Computed values

Formula	Case	Functional	Remark	Result
Si-Br cleavage reaction between the OH⁻ anion and halogen-etched silicon in aqueous media (cluster model: Si(SiH3)3-Br)	explicit solvation by 3 extra waters, 1 molar etchant, direct channel, not via an adduct	r2SCAN-D4/SMD//B3LYP-D4	this method missed its lab check; no saddle was found, so a constrained structure stands in for it; in ωB97M-V/SMD it lies below a neighboring minimum, so is no barrier from that side	ΔG‡ relative to separated reactants (Si-O forming, Si-Br breaking, H transfer, 25 °C) 31.8 kJ mol⁻¹
non-crystalline InGaZnO4	O atom (neighbours Ga at 1.90 Å (which has 5 O), Zn at 1.98 Å (5 O), In at 2.10 Å (4 O); H at 2.25 Å; 2.25 Å from the defect) at an O vacancy holding two H (charge +1; as two H on metals; the missing O was bonded to 2 In, 1 Ga and 1 Zn; nearest metals In at 2.1 Å, Zn at 2.2 Å, Ga at 2.3 Å, In at 2.7 Å and Zn at 3.1 Å)	LAK on r2SCAN geometries	a learned potential made the glass; the structure isn't a minimum in HSE06; this form is never the stable one in HSE06	s contribution to the local spin moment in the PAW sphere 0.005 electrons; l = 1 projected spin population in the atom's PAW augmentation sphere 0.100 electrons
TiN	Ni dopant on a Ti site (Ni_{Ti})	r2SCAN meta-GGA	not checked against measurements	Ω_rel 0.8 Å³; dE_f/dε for biaxial strain in the (001) plane, tension positive -24 meV/%; formation energy change per unit tensile strain under [100] uniaxial stress -10 meV/%
bare (100) face of W	one impact of a neutral 8 eV He atom, incident along the normal, on a line that passes 1.18 Å from W at the top and 1.37 Å from W 1.5 Å below the top, slab at 0 K, at the moment of the greatest force on the projectile	r2SCAN+rVV10 on r2SCAN geometries	not checked against measurements; one trajectory, not a mean	relative potential energy (reference: substrate at rest, projectile far from the surface) 6.50 eV